- ScNaSiO4 (Pnma, orthorhombic), F_O defect: the study of a defect in HSE06 (on r2SCAN's structures) dopant donor level below the conduction-band bottom, by HSE06 1.38 eV, defect's acceptor level by HSE06, above the valence-band top 4.99 eV, defect's deepest level by HSE06, from the nearer band edge 1.38 eV
- Ti2TcFe (R-3m), (01-12) surface: r²SCAN surface energy 2.76 J/m²
- lithium iridate (Li2IrO3) (P2_1/m, monoclinic): r²SCAN density 7.92 g/cm³, energy above competing phases -2 meV/atom, cohesive energy 4.69 eV/atom
- PtGe2Te2I2Cl2 (P-3m1, trigonal), Cu_Ge defect: derived from HSE06, and from a hydrogen-like model (on r2SCAN+rVV10's band mass), and from the study of a defect (r2SCAN+rVV10, against HSE06's band edges) formation energy of ionised Cu at the valence-band top -0.46 eV
- CuIrMg (Imma, orthorhombic): GGA-PBEsol formation energy -0.16 eV per atom
- Rh7Sn (Fm-3m): r²SCAN density 12.11 g/cm³, energy above competing phases 8 meV/atom, cohesive energy 5.30 eV/atom, states at Fermi level 0.91 per eV per atom
- Mn7Ge4 (P63/mmc): r²SCAN density 6.95 g/cm³, energy above competing phases 57 meV/atom, cohesive energy 3.60 eV/atom, states at Fermi level 0.57 per eV per atom
- In14MnMgLiAs16 (C2, monoclinic): r²SCAN bulk modulus 56 GPa
- Be2ZnCdTe4 (P2_1, monoclinic): HSE06 calculated least direct gap 2.72 eV
- Bi3Cu2I2 (R-3m, rhombohedral): r2SCAN+rVV10 formation energy 0.06 eV per atom
- CrIr3 (P63/mmc): r²SCAN largest atomic moment 1.94 μB, magnetisation 0.21 T, size of the spin polarisation at Fermi level 45 %, lead of parallel spins over the best other order 35 meV per magnetic atom
- InGeI3 (R-3, rhombohedral): r2SCAN+rVV10 bulk modulus 18 GPa
- Al2Ga4AuAg2Li3O12(110) surface (Cmcm, orthorhombic): r²SCAN surface energy 1.43 J/m²
- VSb2I2 (P-3m1, trigonal): r2SCAN+D3 volume 34.0 Å³ per atom
- Mo2WCr2O12 (Pbcn, orthorhombic): r²SCAN density 4.09 g/cm³, energy above competing phases 10 meV/atom, cohesive energy 5.79 eV/atom
- Ti2MnYO6 (P4_2/nmc, tetragonal): r²SCAN shear modulus 88 GPa, Young's modulus 232 GPa